compound & symmetry & case & theory & remark & result \\
\hline
HfSe₂SnTe₂ & P3̄m1 & neutral antisite Sn on the Se sublattice (Sn(Se)), 24-site supercell, all Δμ = 0 relative to the elemental phases & rev-vdW-DF2 & doubtful: it includes the strain energy of another functional's geometry & defect formation enthalpy ΔH_f 1.2 eV \\
Rh₂Si & Pnma & - & DFT (r2SCAN) & - & volume per atom 13 A^3/atom \\
V2SiN2S2 & P-6m2 & (11-20) surface, 7.5 Å film & PET-MAD-S 1.6 (machine-learned potential) & - & specific surface energy 1.5 J/m^2 \\
ordered LaIn₀.₅Ga₀.₅ & Fm3̄m & - & DFT-PBEsol & - & bulk modulus B 56 GPa \\